With PBEsol on HSE06 geometries, we obtain for the N–Ag complex (N<sub>O</sub>–Ag<sub>Zn</sub>) in wurtzite zinc monoxide (P6<sub>3</sub>mc) (charge +3, spin 1/2, about Cs symmetry, nucleus: Zn with 3 O at 1.89 to 1.93 Å, 2.82 Å from the atom with the most spin, mean of 2 alike) a ⁶⁷Zn quadrupolar coupling constant C<sub>Q</sub> of 53.7 MHz and a N↑ − N↓ in the atom's Voronoi cell of 0.013 electrons.